DFT results

r2SCAN meta-GGA gives the CuIr2Nb (1 0 0) surface in I4/mmm (5.9 Å thick film) a work function Φ of 4.70 eV. DFT-LDA predicts that the discandium carbide (10-10) surface in P-3m1 (14.2 Å thick film) has a work function Φ of 2.06 eV. r2SCAN+D3(BJ)-ATM gives a two-dimensional (2D) nanosheet of Nb2PdS4Se2 in C2/m (2-layer) a work function Φ of 5.44 eV. rev-vdW-DF2 predicts that the Nb8Ta3 (0 0 1) surface in C2/m (6.2 Å thick film) has a work function Φ of 4.07 eV. r2SCAN+D3(BJ) gives the (110) surface of NbMo8 in I4/mmm (13.3 Å film) a work function Φ of 4.55 eV. DFT (PBEsol) predicts that the Ir8Pt (1 0 1) surface in I4/mmm (10.4 Å thick film) has a work function Φ of 5.36 eV. r2SCAN meta-GGA predicts that the Ag2Pd (0 0 1) surface in Pnma (4.5 Å thick film) (remark: doubtful) has a work function Φ of 4.65 eV. optPBE-vdW gives the BaGaPd2 (11-20) surface in R-3m (4.4 Å thick film) a work function Φ of 3.73 eV.